## PdCu4Zn5(1 1 0) slab in #123, 6.3 Å slab
HSE06 results
remark: doubtful: the cells may differ in a second way, such as a distortion that only some of them made, so their differences needn't come from the stated change
electron work function: 4.58 eV

## Ba12AlZn2 in #87
PBEsol results
C33: 29.35 GPa
C44: 10.13 GPa
maximum zone-centre phonon frequency ω_max of the modelled cell: 179.8 cm^-1
E_mix (ref. Ba4Al and Ba4Zn, both I4/m): -0.231 meV atom⁻¹
polycrystalline Poisson's ratio ν (Hill average): 0.226
polycrystalline longitudinal sound velocity: 2.305 km s⁻¹

## Fe5CoNi4, (110) film, about 8 Å thick ({310} on the underlying tetragonal axes), with Pt for the outermost Fe
PBEsol results
avg. NN distance r_NN: 2.425 Å
thickness d from the bottommost to the topmost atom: 7.277 Å
d_NN between a substituted site and the rest of the film: 2.505 Å

## Ni2CuSn in #47
MACE-MPA-0 (machine-learned potential) results
bulk elastic modulus: 144 GPa